Computed values

Crystal, Symmetry, System, Functional, a-axis lattice constant [Å], Lattice constant b [Å], Unit-cell parameter c [Å], ρ [g/cc], Average nearest-neighbour interatomic distance [Å], Shortest O–neighbor distance in the first coordination shell [Å]
BaSrZr₂O₆, Cmcm, biaxially strained by +1.6% in the (001) plane, DFT-r2SCAN, 8.436, 8.500, 8.228, 5.667, 2.237, 2.088